HISS gives Ti4CuAg5 (space group Amm2) (remark: doubtful: the cell and its end members may not have kept one structure) a ΔH<sub>mix</sub> relative to Ti<sub>2</sub>Cu<sub>3</sub> (I4/mmm) and Ti<sub>2</sub>Ag<sub>3</sub> (I4/mmm) of 23.08 meV atom⁻¹.
r²SCAN gives orthorhombic Ag<sub>3</sub>Cu<sub>3</sub>Ti<sub>4</sub> (space group Amm2) (remark: not the ground state; doubtful: the cell and its end members may not have kept one structure) a ΔH<sub>mix</sub> relative to Ti<sub>2</sub>Cu<sub>3</sub> (I4/mmm) and Ti<sub>2</sub>Ag<sub>3</sub> (I4/mmm) of 59.49 meV atom⁻¹.